Simulation summary

Crystal; System; Theory; Remark; Thermodynamic threshold energy at 0 K [eV]
gas-phase dissociative ionization e⁻ + SiCpF3 → SiCpF2 + F⁺ + 2 e⁻; -; r2SCAN-D4//ωB97X-D3(BJ); not checked against measurements; 24.33
the gas-phase dissociative ionization e⁻ + MoS → Mo + S⁺ + 2 e⁻; -; r2SCAN-D4//ωB97X-D3(BJ); not checked against measurements; 14.20
gas-phase ion-pair formation e⁻ + RhCp(C2Me2)(CO) → RhCp(CO)⁻ + MeC≡CMe⁺ + e⁻; C2Me2: 2-butyne; r2SCAN-D4//ωB97X-D3(BJ); not checked against measurements; 9.40
the gas-phase dissociative ionization e⁻ + AlH2(vinyl) → AlH(vinyl)⁺ + H + 2 e⁻; -; ωB97M-V//ωB97X-D3(BJ); not checked against measurements; 10.19
the gas-phase dissociative electron attachment e⁻ + BCl3(PMe3) → BCl2(PMe3) + Cl⁻; -; ωB97M-V//ωB97X-D3(BJ); not checked against measurements; 1.15
gas-phase dissociative electron attachment e⁻ + IrCp(CO)(NCMe) → Ir(CO)(NCMe) + Cp⁻; NCMe: acetonitrile; B2GP-PLYP-D3(BJ)//ωB97X-D3(BJ); not checked against measurements; 1.50
gas-phase electron-impact dissociative ionization e + GeH2(GeH3) → GeH(GeH3)⁺ + H + 2e; -; B2GP-PLYP-D3(BJ)//ωB97X-D3(BJ); not checked against measurements; 10.58
process e⁻ + GeCl4(NH3) → GeCl3(NH3)⁻ + Cl (DEA, gas phase, product anion as loosely associated fragments); -; PBE0-D3(BJ)//ωB97X-D3(BJ); not checked against measurements; -0.15
gas-phase electron-impact dissociative ionization e + SiH(NH2)3 → Si(NH2)3⁺ + H + 2e; -; CCSD(T)//ωB97X-D3(BJ); not checked against measurements; 9.42
electron-impact ion-pair formation of W⁺ and F⁻ from gas-phase WF; -; B2GP-PLYP-D3(BJ)//ωB97X-D3(BJ); "not checked against measurements; includes a large, rough spin-orbit shift"; 9.64
gas-phase dissociative electron attachment e⁻ + HfCl3(NHMe) → HfCl3 + NHMe⁻; -; PBE0-D3(BJ)//ωB97X-D3(BJ); not checked against measurements; 4.03
H-loss channel forming Co(CO)2⁻ in DEA to gaseous CoH(CO)2; -; ωB97M-V//ωB97X-D3(BJ); "not checked against measurements; a ground state's spin is unsure; spin-contaminated"; 1.55
process WCl2Br2(g) + e⁻ → WClBr2(g) + Cl⁺(g) + 2e⁻; -; PBE0-D3(BJ)//ωB97X-D3(BJ); not checked against measurements; 16.86
gas-phase electron-impact dissociative ionization e + CH3CHF → CH3CF⁺ + H + 2e; parent molecule: 1-fluoroethyl radical; r2SCAN-D4//ωB97X-D3(BJ); not checked against measurements; 12.59
electron-induced dipolar dissociation of gaseous RhOCl2 into O⁻ and RhCl2⁺; -; r2SCAN-D4//ωB97X-D3(BJ); "not checked against measurements; a ground state's spin is unsure"; 12.24
the gas-phase dissociative electron attachment e⁻ + CF3CO → CF3⁻ + CO; parent molecule: trifluoroacetyl radical; PBE0-D3(BJ)//ωB97X-D3(BJ); not checked against measurements; -1.04